| compound | case | method | remark | result |
|---|---|---|---|---|
| O-deficient site (V_O) with 2 F added, close to the monoclinic HfO2(001)/a-SiO2 interface | 2.5 Å into the monoclinic HfO2 from interface 1 | HISS | one site in one model; involves a charge at which the stack's own anions bond to each other; the same calculation in HSE06 missed its lab check | thermodynamic transition level ε(+2/+1) referenced to the valence band maximum of monoclinic HfO2 1.30 eV |
| Si–N bond rupture upon HF attack on the silicon nitride model compound SiF3-N(SiH3)2 in aqueous media | 2 further explicit waters, etchant at 1 mol/L, associative path | LC-ωPBE-D3(BJ)/SMD//B3LYP-D4 | this method missed its lab check; ωB97M-V's Si-N barriers are far below those from measured etch rates | largest free energy barrier at 25 °C measured from the reactants or any preceding minimum 35.1 kJ mol⁻¹; log10 of the pseudo-first-order Eyring rate constant per bond in s⁻¹ at 25 °C and 1 mol/L etchant 6.6 |
| the first transition state in the aqueous cleavage of the Si-N bond of Si(NH2)F2-N(SiH3)2 (a cluster model of silicon nitride) by H2F3⁻ | 3 further explicit waters, etchant at 1 mol/L, associative path; at this point: Si-F forms and H transfer | ωB97M-V/SMD//B3LYP-D4 | - | WBI of the Si–N bond to the leaving group 0.78; IAO atomic charge at the Si centre 1.93 e; intrinsic atomic orbital (IAO) charge of the departing nitrogen -1.34 e; Wiberg index of the developing Si···F bond 0.09 |
| (101) surface of low cristobalite (SiO2) carrying 2.4 Me3SiO and 2.4 OH groups per nm² | band of the antisymmetric Si-C stretch of CH3 bonded to Si (mixed with the rock of CH3 bonded to Si; 3 modes per cell), 1.6 nm² cell | rev-vdW-DF2 | not checked against measurements; one of several forms of this termination; less sure, as it couples to atoms that were held | infrared band strength per cell for out-of-plane polarisation 0.2 km/mol |